DFT results

compound & system & method & result \\
\hline
Ne + Al system (two neutral atoms in free space) & lowest-energy state found, separate α and β spatial orbitals & scalar-relativistic r2SCAN & ⟨S**2⟩ at r = 1.5 Å 0.77; ⟨S**2⟩ at r = 1.6 Å 0.77; ⟨S**2⟩ at r = 1.8 Å 0.77; ⟨S**2⟩ at r = 2 Å 0.77; ⟨S**2⟩ at r = 2.2 Å 0.76; ⟨S**2⟩ at r = 2.4 Å 0.76 \\
Ru + Hg system (two neutral atoms in free space) & lowest-energy state found, separate α and β spatial orbitals & scalar-relativistic r2SCAN & ⟨S**2⟩ at r = 1.5 Å 2.05; ⟨S**2⟩ at r = 1.6 Å 2.05; ⟨S**2⟩ at r = 1.8 Å 2.03; ⟨S**2⟩ at r = 2 Å 2.02; ⟨S**2⟩ at r = 2.2 Å 6.03; ⟨S**2⟩ at r = 2.4 Å 6.03 \\
Co + Os system (two neutral atoms in free space) & lowest-energy state found, separate α and β spatial orbitals & scalar-relativistic r2SCAN & ⟨S**2⟩ at r = 0.35 Å 0.75; ⟨S**2⟩ at r = 0.4 Å 0.75; ⟨S**2⟩ at r = 0.45 Å 3.76; ⟨S**2⟩ at r = 0.5 Å 3.76; ⟨S**2⟩ at r = 0.6 Å 3.76; ⟨S**2⟩ at r = 0.7 Å 3.84 \\
Be + Bi system (two neutral atoms in free space) & lowest-energy state found, separate α and β spatial orbitals & scalar-relativistic r2SCAN & ⟨S**2⟩ at r = 1.6 Å 0.76; ⟨S**2⟩ at r = 1.8 Å 0.76; ⟨S**2⟩ at r = 2 Å 0.77; ⟨S**2⟩ at r = 2.2 Å 3.76 \\
Cr + Se system (two neutral atoms in free space) & lowest-energy state found, separate α and β spatial orbitals & scalar-relativistic r2SCAN & ⟨S**2⟩ at r = 0.25 Å 2.01; ⟨S**2⟩ at r = 0.3 Å 2.00; ⟨S**2⟩ at r = 0.35 Å 0.00; ⟨S**2⟩ at r = 0.4 Å 0.00; ⟨S**2⟩ at r = 0.45 Å 0.00; ⟨S**2⟩ at r = 0.5 Å 0.00 \\
an isolated pair of neutral Xe and Ba atoms & lowest electronic state found, spin-unrestricted & scalar-relativistic r2SCAN & ⟨S**2⟩ at r = 2.4 Å 0.00; ⟨S**2⟩ at r = 2.6 Å 0.00; ⟨S**2⟩ at r = 2.8 Å 0.00; ⟨S**2⟩ at r = 3 Å 0.00; ⟨S**2⟩ at r = 3.25 Å 0.00; ⟨S**2⟩ at r = 3.5 Å 0.00 \\
an isolated pair of neutral Co and Zr atoms & lowest electronic state found, spin-unrestricted & scalar-relativistic r2SCAN & ⟨S**2⟩ at r = 1.2 Å 1.03; ⟨S**2⟩ at r = 1.3 Å 1.05; ⟨S**2⟩ at r = 1.4 Å 0.78; ⟨S**2⟩ at r = 1.5 Å 0.77; ⟨S**2⟩ at r = 1.6 Å 0.77; ⟨S**2⟩ at r = 1.8 Å 0.77 \\
an isolated pair of neutral Li and Os atoms & lowest electronic state found, spin-unrestricted & scalar-relativistic r2SCAN & ⟨S**2⟩ at r = 1.5 Å 3.82; ⟨S**2⟩ at r = 1.6 Å 3.81; ⟨S**2⟩ at r = 1.8 Å 3.80; ⟨S**2⟩ at r = 2 Å 3.80 \\
Kr + Nb system (two neutral atoms in free space) & lowest-energy state found, separate α and β spatial orbitals & scalar-relativistic r2SCAN & ⟨S**2⟩ at r = 0.7 Å 3.75; ⟨S**2⟩ at r = 0.8 Å 3.76; ⟨S**2⟩ at r = 0.9 Å 3.76; ⟨S**2⟩ at r = 1 Å 3.76; ⟨S**2⟩ at r = 1.1 Å 0.76; ⟨S**2⟩ at r = 1.2 Å 0.75 \\
Cd + Te system (two neutral atoms in free space) & lowest-energy state found, separate α and β spatial orbitals & scalar-relativistic r2SCAN & ⟨S**2⟩ at r = 0.35 Å 0.00; ⟨S**2⟩ at r = 0.4 Å 0.00; ⟨S**2⟩ at r = 0.45 Å 0.00; ⟨S**2⟩ at r = 0.5 Å 2.00; ⟨S**2⟩ at r = 0.6 Å 2.00; ⟨S**2⟩ at r = 0.7 Å 2.01 \\
an isolated pair of neutral B and Bi atoms & lowest electronic state found, spin-unrestricted & scalar-relativistic r2SCAN & ⟨S**2⟩ at r = 1.1 Å 0.00; ⟨S**2⟩ at r = 1.2 Å 0.00; ⟨S**2⟩ at r = 1.3 Å 0.00; ⟨S**2⟩ at r = 1.4 Å 0.00; ⟨S**2⟩ at r = 1.5 Å 0.00; ⟨S**2⟩ at r = 1.6 Å 0.00 \\
Ca + Hf system (two neutral atoms in free space) & lowest-energy state found, separate α and β spatial orbitals & scalar-relativistic r2SCAN & ⟨S**2⟩ at r = 2.2 Å 6.05; ⟨S**2⟩ at r = 2.4 Å 6.10; ⟨S**2⟩ at r = 2.6 Å 6.10; ⟨S**2⟩ at r = 2.8 Å 6.07 \\
an isolated pair of neutral Li and Ca atoms & lowest electronic state found, spin-unrestricted & scalar-relativistic r2SCAN & ⟨S**2⟩ at r = 0.7 Å 3.75; ⟨S**2⟩ at r = 0.8 Å 0.76; ⟨S**2⟩ at r = 0.9 Å 0.76; ⟨S**2⟩ at r = 1 Å 0.77; ⟨S**2⟩ at r = 1.1 Å 3.75; ⟨S**2⟩ at r = 1.2 Å 3.75 \\
B + V system (two neutral atoms in free space) & lowest-energy state found, separate α and β spatial orbitals & scalar-relativistic r2SCAN & ⟨S**2⟩ at r = 1.4 Å 2.02; ⟨S**2⟩ at r = 1.5 Å 2.04; ⟨S**2⟩ at r = 1.6 Å 2.10 \\
an isolated pair of neutral H and Pt atoms & lowest electronic state found, spin-unrestricted & scalar-relativistic r2SCAN & ⟨S**2⟩ at r = 1.3 Å 0.75 \\
an isolated pair of neutral P and Se atoms & lowest electronic state found, spin-unrestricted & scalar-relativistic r2SCAN & ⟨S**2⟩ at r = 1.8 Å 0.76; ⟨S**2⟩ at r = 2 Å 0.76 \\
an isolated pair of neutral Be and Ne atoms & lowest electronic state found, spin-unrestricted & scalar-relativistic r2SCAN & ⟨S**2⟩ at r = 2 Å 0.00; ⟨S**2⟩ at r = 2.2 Å 0.00; ⟨S**2⟩ at r = 2.4 Å 0.00; ⟨S**2⟩ at r = 2.6 Å 0.00; ⟨S**2⟩ at r = 2.8 Å 0.00; ⟨S**2⟩ at r = 3 Å 0.00 \\
Fe + Sr system (two neutral atoms in free space) & lowest-energy state found, separate α and β spatial orbitals & scalar-relativistic r2SCAN & ⟨S**2⟩ at r = 0.25 Å 2.01; ⟨S**2⟩ at r = 0.3 Å 2.01; ⟨S**2⟩ at r = 0.35 Å 0.00; ⟨S**2⟩ at r = 0.4 Å 6.01; ⟨S**2⟩ at r = 0.45 Å 6.00; ⟨S**2⟩ at r = 0.5 Å 2.01 \\
N + Cl system (two neutral atoms in free space) & lowest-energy state found, separate α and β spatial orbitals & scalar-relativistic r2SCAN & ⟨S**2⟩ at r = 0.8 Å 2.00; ⟨S**2⟩ at r = 0.9 Å 2.01; ⟨S**2⟩ at r = 1 Å 2.01; ⟨S**2⟩ at r = 1.1 Å 2.01; ⟨S**2⟩ at r = 1.2 Å 2.01; ⟨S**2⟩ at r = 1.3 Å 2.01 \\
Co + Sr system (two neutral atoms in free space) & lowest-energy state found, separate α and β spatial orbitals & scalar-relativistic r2SCAN & ⟨S**2⟩ at r = 2 Å 1.00; ⟨S**2⟩ at r = 2.2 Å 1.15 \\
system of two uncharged Tc atoms in free space & lowest-energy state found, separate α and β spatial orbitals & scalar-relativistic r2SCAN & ⟨S**2⟩ at r = 0.7 Å 6.00; ⟨S**2⟩ at r = 0.8 Å 2.02; ⟨S**2⟩ at r = 0.9 Å 2.03; ⟨S**2⟩ at r = 1 Å 2.03; ⟨S**2⟩ at r = 1.1 Å 1.02; ⟨S**2⟩ at r = 1.2 Å 2.01 \\
Cl + Ba system (two neutral atoms in free space) & lowest-energy state found, separate α and β spatial orbitals & scalar-relativistic r2SCAN & ⟨S**2⟩ at r = 0.6 Å 0.76; ⟨S**2⟩ at r = 0.7 Å 0.75; ⟨S**2⟩ at r = 0.8 Å 0.76; ⟨S**2⟩ at r = 0.9 Å 0.75; ⟨S**2⟩ at r = 1 Å 0.75; ⟨S**2⟩ at r = 1.1 Å 3.76 \\
Ru + In system (two neutral atoms in free space) & lowest-energy state found, separate α and β spatial orbitals & scalar-relativistic r2SCAN & ⟨S**2⟩ at r = 0.35 Å 3.78; ⟨S**2⟩ at r = 0.4 Å 3.86; ⟨S**2⟩ at r = 0.45 Å 8.78; ⟨S**2⟩ at r = 0.5 Å 8.78; ⟨S**2⟩ at r = 0.6 Å 0.75; ⟨S**2⟩ at r = 0.7 Å 0.75 \\
B + Ne system (two neutral atoms in free space) & lowest-energy state found, separate α and β spatial orbitals & scalar-relativistic r2SCAN & ⟨S**2⟩ at r = 1.2 Å 0.76; ⟨S**2⟩ at r = 1.3 Å 0.76; ⟨S**2⟩ at r = 1.4 Å 0.76; ⟨S**2⟩ at r = 1.5 Å 0.76; ⟨S**2⟩ at r = 1.6 Å 0.76; ⟨S**2⟩ at r = 1.8 Å 0.76 \\
an isolated pair of neutral Br and In atoms & lowest electronic state found, spin-unrestricted & scalar-relativistic r2SCAN & ⟨S**2⟩ at r = 1.3 Å 0.00; ⟨S**2⟩ at r = 1.4 Å 0.00; ⟨S**2⟩ at r = 1.5 Å 0.00; ⟨S**2⟩ at r = 1.6 Å 0.00; ⟨S**2⟩ at r = 1.8 Å 0.00; ⟨S**2⟩ at r = 2 Å 0.00 \\
N + Ru system (two neutral atoms in free space) & lowest-energy state found, separate α and β spatial orbitals & scalar-relativistic r2SCAN & ⟨S**2⟩ at r = 0.45 Å 0.77; ⟨S**2⟩ at r = 0.5 Å 0.77; ⟨S**2⟩ at r = 0.6 Å 0.75; ⟨S**2⟩ at r = 0.7 Å 0.75; ⟨S**2⟩ at r = 0.8 Å 0.75; ⟨S**2⟩ at r = 0.9 Å 0.75 \\
Cl + As system (two neutral atoms in free space) & lowest-energy state found, separate α and β spatial orbitals & scalar-relativistic r2SCAN & ⟨S**2⟩ at r = 1.1 Å 2.01; ⟨S**2⟩ at r = 1.2 Å 2.01; ⟨S**2⟩ at r = 1.3 Å 2.01; ⟨S**2⟩ at r = 1.4 Å 2.01; ⟨S**2⟩ at r = 1.5 Å 2.01; ⟨S**2⟩ at r = 1.6 Å 2.01 \\
Cr + Rb system (two neutral atoms in free space) & lowest-energy state found, separate α and β spatial orbitals & scalar-relativistic r2SCAN & ⟨S**2⟩ at r = 1.2 Å 3.76; ⟨S**2⟩ at r = 1.3 Å 3.77; ⟨S**2⟩ at r = 1.4 Å 3.79; ⟨S**2⟩ at r = 1.5 Å 8.77; ⟨S**2⟩ at r = 1.6 Å 8.79; ⟨S**2⟩ at r = 1.8 Å 8.83 \\
an isolated pair of neutral Ni and Tl atoms & lowest electronic state found, spin-unrestricted & scalar-relativistic r2SCAN & ⟨S**2⟩ at r = 0.35 Å 3.76; ⟨S**2⟩ at r = 0.4 Å 3.75; ⟨S**2⟩ at r = 0.45 Å 0.76; ⟨S**2⟩ at r = 0.5 Å 0.76; ⟨S**2⟩ at r = 0.6 Å 0.76; ⟨S**2⟩ at r = 0.7 Å 0.76 \\
Sc + Ir system (two neutral atoms in free space) & lowest-energy state found, separate α and β spatial orbitals & scalar-relativistic r2SCAN & ⟨S**2⟩ at r = 1.3 Å 0.00; ⟨S**2⟩ at r = 1.4 Å 0.00; ⟨S**2⟩ at r = 1.5 Å 0.00; ⟨S**2⟩ at r = 1.6 Å 0.00; ⟨S**2⟩ at r = 1.8 Å 0.00 \\
He + Ba system (two neutral atoms in free space) & lowest-energy state found, separate α and β spatial orbitals & scalar-relativistic r2SCAN & ⟨S**2⟩ at r = 0.35 Å 0.00; ⟨S**2⟩ at r = 0.4 Å 0.00; ⟨S**2⟩ at r = 0.45 Å 0.00; ⟨S**2⟩ at r = 0.5 Å 0.59; ⟨S**2⟩ at r = 0.6 Å 0.67; ⟨S**2⟩ at r = 0.7 Å 2.01 \\
system of two uncharged K atoms in free space & lowest-energy state found, separate α and β spatial orbitals & scalar-relativistic r2SCAN & ⟨S**2⟩ at r = 3 Å 0.00; ⟨S**2⟩ at r = 3.25 Å 0.00 \\